crystal	case	theory	remark	a_iso(²⁷Al) [MHz]	²⁷Al dipolar hyperfine coupling b (A_∥ = a_iso + 2b) [MHz]
2H-AlN	Ni_Al center, charge -2, spin 1/2, about Cs symmetry, nucleus: Al with 4 N at 1.82 to 1.91 Å, 3.17 Å from the atom with the most spin	r²SCAN on HSE06 geometries	the isotropic part lacks core polarization	2.62	0.58
sapphire (Al₂O₃)	N_O-Ge_Al, charge -1, spin 1/2, about C1 symmetry, nucleus: Al with 6 O at 1.82 to 1.99 Å, 3.59 Å from the atom with the most spin	r²SCAN on HSE06 geometries	this charge is never the stable one; the isotropic part lacks core polarization	8.93	0.66